DFT results

Q: What does r²SCAN give for Ni3Mn5As4 (space group Pm)?
A: The magnetization M is 1.08 μ_B/atom.